Simulation summary

[AM05] Nb₂ZrN₃ (R32, #155), neutral Vac(Nb) center (site 2 of 2), 48-site supercell, all Δμ = 0 relative to the elemental phases (remark: doubtful: it includes the strain energy of another functional's geometry): formation energy = 1.61 eV
[HSE03] Au₂YbSi₂ (100) (I4/mmm, #139), slab thickness = 8.5 Å (remark: doubtful: it includes the strain energy of another functional's geometry): surface energy = 1.01 J/m²
[r2SCAN+SOC] MoV₂ (110) (I4/mmm, #139), slab thickness = 12.8 Å: work function = 4.77 eV
[mBEEF] Al₃Co₂ (I4/mmm, #139), Zn(Co) center, 1-in-10 replacement (remark: doubtful: it includes the strain energy of another functional's geometry): substitution energy = 1.93 eV
[rVV10] Nb2Pt2S6TeSe (Cm): bulk modulus = 47 GPa
[rSCAN] wurtzite aluminum arsenide (P6₃mc, #186) (remark: doubtful: it includes the strain energy of another functional's geometry): formation energy = -0.64 eV per atom; vs measured: AlAs (F-43m): formation enthalpy = -27 kcal/mol
[vdW-DF3-opt2] InZnPtBa (112̄0) (R3m, #160), slab thickness = 4.5 Å: density of states within about 0.2 eV of the Fermi level = 0.758 states/eV per atom
[r2SCAN+SOC] Sn₃Zn₅Sr₂ (Cmm2, #35), Ca(Sr) center (next to 4 Sn and 12 Zn), 1-in-6 replacement: density of states within about 0.4 eV of the Fermi level = 0.248 states/eV per atom
[PBEsol+DMFT] bandylite (H₄CuBO₄Cl), Al(B) center, 1-in-4 replacement: largest lasting moment of a d shell in the paramagnet = 0.898 μB, largest instantaneous moment of a d shell = 0.954 μB
[HSE12s+SOC] Y₂CI₂ (P3̄m1, #164), sheet, 1-layer slab: electron effective mass = 0.35 electron masses
[DFT-PBEsol] In4GaAs2Sb3 (Imm2), (100) surface, 6.7 Å film: surface energy = 0.48 J/m²
[DFT-PBEsol] ZnCuRhY₃Mg₃ (P3, #143): density of states within about 0.4 eV of the Fermi level = 0.779 states/eV per atom
[PBEsol+DMFT] PtCo₂Ir (112̄0) (R3̄m, #166), slab thickness = 4.0 Å: largest lasting moment of a d shell in the paramagnet = 1.472 μB, largest instantaneous moment of a d shell = 1.871 μB, mass enhancement of the quasiparticles = 3.148
[SCAN] Ga₆Ge₅ (R3̄c, #167), neutral Gaᵢ center, 44-atom supercell, Ga-rich conditions (remark: doubtful: it includes the strain energy of another functional's geometry): formation energy = 1.69 eV
[DFT-PBEsol] Ag₃Ni₂PtO₆ (010) (C2/m, #12), slab thickness = 9.0 Å: density of states within about 0.2 eV of the Fermi level = 0.394 states/eV per atom, spin polarisation near the Fermi level = 81.77 %, largest spin moment on one atom = 1.213 μB
[r2SCAN+D3(BJ)] La₂Te₅ (Cmcm, #63): lattice constant a = 4.459 Å, lattice constant b = 45.07 Å, lattice constant c = 4.460 Å